Computed values

r2SCAN+rVV10 predicts that the etch step (*Si)(*SiH)2SiH + H2O2(g) → (*Si)(*SiH)2Si(OH) + H2O(g) (H2O2 replacing H) on Si(110), with one H on each top Si atom (1.25 nm² cell) (remark: not checked against measurements) has an adsorption energy before reaction (negative if bound) of -0.20 eV and a reaction energy (from the separated reactants to the separated products) of -4.25 eV.
RPBE//r2SCAN+rVV10 gives the reaction N-TiF3* + NH3 → N-TiF2(NH2)* + HF (co-reactant's ligand exchange; following N-H* + TiF4 → N-TiF3* + HF; the grafted Ti is bonded to one N of the surface) on TiN(111), with a full layer of NH in the places of the next N (0.93 nm² supercell) (remark: not checked against measurements) an adsorption energy before reaction (negative if bound) of 0.13 eV, a reaction energy (from the separated reactants to the separated products) of 1.39 eV, a reaction energy (from the separated reactants to the adsorbed products, before desorption) of 1.02 eV and a desorption energy of the gaseous product of 0.37 eV.
RPBE//r2SCAN+rVV10 predicts that the reaction H2O(g) + C2H5* → OH* + C2H6(g) (exchange with a surface group; the molecule's H atom bonds to the surface group's C atom, and the rest of the molecule stays on the surface) at a surface Al atom on otherwise H-covered AlN(0001) (H on three top atoms in four, a neighbouring Al bears H, 1.00 nm² cell) (remark: not checked against measurements; the surface rearranged as it relaxed) has an adsorption energy before reaction (negative if bound) of -1.43 eV, a reaction energy (from the separated reactants to the separated products) of -1.87 eV, a reaction energy (from the separated reactants to the adsorbed products, before desorption) of -1.81 eV and a desorption energy of the gaseous product of -0.07 eV.
HSE06-D3(BJ)//r2SCAN+rVV10 gives the reaction NH3(g) → NH2* + H* (dissociative adsorption) at two neighbouring top atoms (bare C and bare C) on diamond (111) face with all other surface sites capped by H atoms (0.88 nm² supercell) (remark: not checked against measurements; a structure isn't fully relaxed; its electronic state is in doubt) an adsorption energy before reaction (negative if bound) of -0.23 eV and a reaction energy (from the separated reactants to the product) of -3.36 eV.
HSE06-D3(BJ)//r2SCAN+rVV10 gives the reaction SiCl2(g) + H* → SiHCl2* (insertion in a surface bond) at a surface Ge atom on H-covered Ge(111) (1.25 nm² cell) (remark: not checked against measurements) an adsorption energy before reaction (negative if bound) of -0.67 eV and a reaction energy (from the separated reactants to the product) of -2.25 eV.
rev-vdW-DF2//r2SCAN+rVV10 predicts that the reaction O-AlCl2* + H2O → O-AlCl(OH)* + HCl (co-reactant's ligand exchange; following O-H* + AlCl3 → O-AlCl2* + HCl; the grafted Al is bonded to one O and one OH of the surface) on a-HfO2 at a surface coverage of 6.7 OH/nm² (cell area 1.19 nm²) (remark: not checked against measurements; one patch of a glass that a learned potential made) has an adsorption energy before reaction (negative if bound) of -0.86 eV, a reaction energy (from the separated reactants to the separated products) of 0.38 eV, a reaction energy (from the separated reactants to the separated products, at the best site found) of 0.29 eV, a reaction energy (from the separated reactants to the adsorbed products, before desorption) of -0.02 eV and a desorption energy of the gaseous product of 0.40 eV.
r2SCAN+rVV10 predicts that the reaction Al(CH3)3(g) → Al(CH3)2* + CH3* (dissociative adsorption; Al(CH3)2 goes to the P atom and CH3 to the In atom) at two top atoms that face each other across a trough (bare In and bare P) on bare InP(110) (cell area 1.47 nm²) (remark: not checked against measurements) has an adsorption energy before reaction (negative if bound) of -1.45 eV.
ωB97M-V//r2SCAN+rVV10 predicts that the reaction AsH3(g) → AsH2* + H* (dissociative adsorption; AsH2 goes to the Ga atom and H to the Bi atom) at two bonded surface atoms (bare Ga and bare Bi) on clean GaAs (110) (1.35 nm² supercell) (remark: not checked against measurements) has an adsorption energy before reaction (negative if bound) of -0.66 eV and a reaction energy (from the separated reactants to the product) of -0.05 eV.
RPBE//r2SCAN+rVV10 predicts that the reaction WF6 → WF5* + F* (dissociative adsorption) on bare Cu2O(111) (1.24 nm² cell) (remark: not checked against measurements; includes a rearrangement of the surface; other bonds change too) has an adsorption energy before reaction (negative if bound) of 0.13 eV.
HSE06-D3(BJ)//r2SCAN+rVV10 with a ωB97M-V cluster correction gives the reaction O-SiH2(NEt2)* + N2H4 → O-SiH2(NHNH2)* + HNEt2 (co-reactant's ligand exchange; following O-H* + SiH2(NEt2)2 → O-SiH2(NEt2)* + HNEt2; the grafted Si is bonded to one O of the surface) on hydroxylated α-cristobalite SiO2(101) (single silanols, 4.9 OH/nm²) (cell area 1.63 nm²) (remark: not checked against measurements) an adsorption energy before reaction (negative if bound) of -0.87 eV and a reaction energy (from the separated reactants to the separated products) of 0.13 eV.
RPBE//r2SCAN+rVV10 predicts that the reaction O-H* + GaMe3 → O-GaMe2* + CH4 (first ligand exchange) on hydroxylated w-ZnO(10-10) (3.0 terminal OH, 3.0 bridging OH and 3.0 H2O per nm²) (1.34 nm² supercell) (remark: not checked against measurements) has an adsorption energy before reaction (negative if bound) of 0.18 eV, a reaction energy (from the separated reactants to the separated products) of -1.39 eV, a reaction energy (from the separated reactants to the adsorbed products, before desorption) of -1.20 eV and a desorption energy of the gaseous product of -0.18 eV.
HSE06-D3(BJ)//r2SCAN+rVV10 gives the ligand transfer O* + SiF4 → O-SiF3* + F*, which hands F to a top Zr atom (originally bonded to 6 O) on bare monoclinic ZrO2(-111) (1.33 nm² cell) (remark: not checked against measurements) an adsorption energy before reaction (negative if bound) of -1.97 eV and a reaction energy (from the separated reactants to the product) of -2.13 eV.
HSE06-D3(BJ)//r2SCAN+rVV10 with a CCSD(T) cluster correction predicts that the reaction N-Zr(C5H5)(NH2)2* + NH3 → N-Zr(NH2)3* + CpH (co-reactant's ligand exchange; following N-H* + ZrCp(NMe2)3 → N-Zr(C5H5)(NMe2)2* + HNMe2 and then N-Zr(C5H5)(NMe2)2* + NH3 → N-Zr(C5H5)(NH2)(NMe2)* + HNMe2 and then N-Zr(C5H5)(NH2)(NMe2)* + NH3 → N-Zr(C5H5)(NH2)2* + HNMe2; the grafted Zr is bonded to one NH of the surface) on β-Si3N4(0001) slab with 6.0 NH2 and 6.0 NH surface sites per nm² (cell area 1.50 nm²) (remark: not checked against measurements) has an adsorption energy before reaction (negative if bound) of -0.77 eV, a reaction energy (from the separated reactants to the separated products) of 1.23 eV, a reaction energy (from the separated reactants to the adsorbed products, before desorption) of 0.89 eV and a desorption energy of the gaseous product of 0.34 eV.
rev-vdW-DF2//r2SCAN+rVV10 gives the ligand transfer F* + SiI4 → I* + SiFI3, which hands I to a top Hf atom (originally bonded to 6 F) on HfF4(100) (1.52 nm² cell) (remark: not checked against measurements) an adsorption energy before reaction (negative if bound) of -0.49 eV, a reaction energy (from the separated reactants to the adsorbed products, before desorption) of -0.33 eV and a reaction energy (from the separated reactants to the separated products, in the surface's lowest form found) of -0.08 eV.
rev-vdW-DF2//r2SCAN+rVV10 predicts that the reaction H2(g) → H* + H* (dissociative adsorption) at the two atoms of one dimer (bare As and bare As) on clean InAs(001) β2(2×4) (top-layer dimer, 2.96 nm² cell) (remark: not checked against measurements) has an adsorption energy before reaction (negative if bound) of -0.08 eV and a reaction energy (from the separated reactants to the product) of 0.80 eV.
RPBE//r2SCAN+rVV10 gives the reaction H(g) + NH2* → NH* + H2(g) (abstraction by a radical) at a surface Si atom on otherwise H-covered 4H-SiC(0001) (adjacent Si-H group, surface supercell of 0.98 nm²) (remark: not checked against measurements) an adsorption energy before reaction (negative if bound) of 0.08 eV, a reaction energy (from the separated reactants to the adsorbed products, before desorption) of 0.20 eV and a desorption energy of the gaseous product of -0.01 eV.